Computed values

SiO$_2$ on a Si(001) substrate (model #3), Si dangling bond (backed by three Si, a centre of the Pb family) near the interface, 0.9 Å into the Si from interface 1, total charge +1, reaction: Si-F → bare Si + F in a nearby bond by HISS + transition-state theory with a kT/h prefactor (remark: one path at one site in one model; more than one step, with one saddle converged; not checked against measurements) -> reverse rate per second, log10, at T = 125 °C -11.5, reverse rate per second, log10, at T = 400 °C -1.3